DFT results

compound, space group, functional, remark, result
CeCu2O4 (cerium copper oxide), "I41/a, tetragonal", r2SCAN+U, -, largest atomic moment 0.62 μB; magnetisation 0.00 T; lead of parallel spins over the best other order -10.4 meV per magnetic atom
Er2Fe6Co6P7 (erbium iron cobalt phosphide), "P-6, hexagonal", r²SCAN, 4f moments left out, largest atomic moment 2.31 μB; magnetisation 0.18 T; size of the spin polarisation at Fermi level 67 %; lead of parallel spins over the best other order -94 meV per magnetic atom
Ba3SrO3 (barium strontium oxide), "P4/nmm, tetragonal", r²SCAN, -, largest atomic moment 0.06 μB; magnetisation 0.00 T; size of the spin polarisation at Fermi level 6 %; lead of parallel spins over the best other order 161 meV per magnetic atom
SrOs2O6 (strontium osmium oxide), "Pmma, orthorhombic", r²SCAN, -, largest atomic moment 0.87 μB; magnetisation 0.00 T; lead of parallel spins over the best other order -172.6 meV per magnetic atom
ScZrFe3Ge (scandium zirconium iron germanide), "P63mc, hexagonal", r²SCAN, -, largest atomic moment 2.42 μB; magnetisation 0.00 T; size of the spin polarisation at Fermi level 0.00 %; lead of parallel spins over the best other order -16 meV per magnetic atom
Sc3RhB2 (scandium rhodium boride), "Pmmm, orthorhombic", r²SCAN, the magnetic order is undecided, largest atomic moment 0.70 μB; magnetisation 0.00 T; size of the spin polarisation at Fermi level 0.00 %; lead of parallel spins over the best other order -3 meV per magnetic atom
MnAlZrO5 (manganese aluminum zirconium oxide), "Pbam, orthorhombic", r2SCAN+U, -, largest atomic moment 3.27 μB; magnetisation 0.00 T; lead of parallel spins over the best other order -18 meV per magnetic atom
MnI2Cl8, "P42/n, tetragonal", r2SCAN+U+rVV10, -, largest atomic moment 4.47 μB; magnetisation 0.00 T; lead of parallel spins over the best other order -1 meV per magnetic atom
intermetallic FeRu2, "Cmcm, orthorhombic", r²SCAN, -, largest atomic moment 2.75 μB; magnetisation 0.00 T; size of the spin polarisation at Fermi level 0.00 %; lead of parallel spins over the best other order -165 meV per magnetic atom
Ti4VO5 (titanium vanadium oxide), "C2/m, monoclinic", r²SCAN, -, largest atomic moment 1.32 μB; magnetisation 0.00 T; size of the spin polarisation at Fermi level 0.00 %; lead of parallel spins over the best other order -142 meV per magnetic atom
TaCo2Zn, Fm-3m, r²SCAN, -, largest atomic moment 1.27 μB; magnetisation 0.00 T; size of the spin polarisation at Fermi level 0.00 %; lead of parallel spins over the best other order -72 meV per magnetic atom
Cr2NbO6 (chromium niobium oxide), "P21/c, monoclinic", r2SCAN+U, the magnetic order is undecided, largest atomic moment 2.17 μB; magnetisation 0.62 T; size of the spin polarisation at Fermi level 100 %; lead of parallel spins over the best other order 4 meV per magnetic atom
GaNbTe3 (gallium niobium telluride), "Cmc21, orthorhombic", r2SCAN+rVV10, the magnetic order is undecided, largest atomic moment 0.54 μB; magnetisation 0.04 T; lead of parallel spins over the best other order 0.0 meV per magnetic atom
FeB3 (iron boride), "P21/m, monoclinic", r²SCAN, -, largest atomic moment 0.59 μB; magnetisation 0.00 T; size of the spin polarisation at Fermi level 0.00 %; lead of parallel spins over the best other order -36 meV per magnetic atom
Fe2Al2Si3 (iron aluminum silicide), "C2/m, monoclinic", r²SCAN, the magnetic order is undecided, largest atomic moment 0.33 μB; magnetisation 0.00 T; size of the spin polarisation at Fermi level 0.00 %; lead of parallel spins over the best other order -2 meV per magnetic atom
ScCoNi3As4 (scandium cobalt nickel arsenide), "Pm, monoclinic", r2SCAN+rVV10, the magnetic order is undecided, largest atomic moment 0.85 μB; magnetisation 0.03 T; size of the spin polarisation at Fermi level 3 %; lead of parallel spins over the best other order 0.0 meV per magnetic atom
NiCoIr2O6, Pmmm, r2SCAN+U, the magnetic order is undecided, largest atomic moment 2.57 μB; magnetisation 0.11 T; size of the spin polarisation at Fermi level 13 %; lead of parallel spins over the best other order -57 meV per magnetic atom
Sc7Si3 (scandium silicide), "Pnma, orthorhombic", r²SCAN, the magnetic order is undecided, largest atomic moment 0.15 μB; magnetisation 0.04 T; size of the spin polarisation at Fermi level 30 %; lead of parallel spins over the best other order 0.0 meV per magnetic atom
AlMnCoMgO6, "R-3, rhombohedral", r²SCAN, -, largest atomic moment 2.57 μB; magnetisation 0.00 T; lead of parallel spins over the best other order -35 meV per magnetic atom
KSr2Ni2O6 (potassium strontium nickel oxide), "P1, triclinic", r2SCAN+U, the magnetic order is undecided, largest atomic moment 1.95 μB; magnetisation 0.16 T; lead of parallel spins over the best other order -1 meV per magnetic atom
NbCrP3 (niobium chromium phosphide), "P4/nmm, tetragonal", r2SCAN+rVV10, -, largest atomic moment 2.64 μB; magnetisation 0.00 T; size of the spin polarisation at Fermi level 0.00 %; lead of parallel spins over the best other order -51 meV per magnetic atom
CuMn3F8 (copper manganese fluoride), "C2/m, monoclinic", r2SCAN+U, -, largest atomic moment 4.19 μB; magnetisation 1.09 T; lead of parallel spins over the best other order -38 meV per magnetic atom
Ti6CrTe, Pm-3, r²SCAN, -, largest atomic moment 3.06 μB; magnetisation 0.00 T; size of the spin polarisation at Fermi level 0.00 %; lead of parallel spins over the best other order -56 meV per magnetic atom
Co3TiS5 (cobalt titanium sulfide), "I-4, tetragonal", r2SCAN+rVV10, the magnetic order is undecided, largest atomic moment 2.11 μB; magnetisation 0.00 T; size of the spin polarisation at Fermi level 0.00 %